- (100) surface of Si0.5Ge0.5 in the 2×1 reconstruction with one F at each end of every dimer, etch step (*Ge)(*Si)SiF2 + HF(g) → (*Ge)SiF3 + *SiH (HF breaking the Si-Si back bond; once the site has reacted with 1 F2), at the Si that starts bonded to F at 1.59, F at 1.59, Si at 2.34 and Ge at 2.38 Å, whose 2.34 Å bond breaks, 1.22 nm² cell: r²SCAN+rVV10 (remark: one random arrangement of the alloy) newly formed Si–F bond distance in the product state 1.59 Å, newly formed Si–H bond distance in the product state 1.49 Å
- amorphous SiO2 with an OH coverage of 4.1 nm⁻², etch step (*O)3SiF + HF(g) + H2O(g) → (*O)2SiF2 + *OH + H2O(g) (HF breaking the Si-O back bond, with H2O as the proton's relay), initial bond lengths at one Si site: Si–F 1.58 Å, Si–O 1.60, 1.61, 1.63 Å, cell area 1.45 nm²: r²SCAN+rVV10 (remark: one patch of a glass that a learned potential made; one site of one small amorphous model; the reference surface relaxed to a lower form; the surface is metastable, as it has a lower form) d(Si–F) of the new bond in the product 1.58 Å, d(O–H) of the new bond in the product 0.97 Å
- Si(100)-(2×1), with one H on each dimer atom, etch step (*Si)2(*SiH)SiF + HF(g) → (*Si)2SiF2 + *SiH2 (HF breaking the Si-Si dimer bond), 1.18 nm² cell: r²SCAN+rVV10 d(Si–F) of the new bond in the product 1.60 Å, d(Si–H) of the new bond in the product 1.48 Å
- amorphous Si3N4 with 4.3 F and 4.3 NH per nm², etch step (*N)3SiF + HF(g) + HF(g) → (*N)2SiF2 + *NH + HF(g) (HF breaking the Si-N back bond, with a second HF as the proton's relay), at the Si that starts bonded to F at 1.58, N at 1.73, N at 1.77 and N at 1.80 Å, whose 1.80 Å bond breaks, 1.16 nm² cell: r²SCAN+rVV10 (remark: its edge-sharing tetrahedra may be unusually reactive; one patch of a glass that a learned potential made; one site of one small amorphous model; the surface is metastable, as it has a lower form) newly formed Si–F bond distance in the product state 1.58 Å, newly formed N–H bond distance in the product state 1.02 Å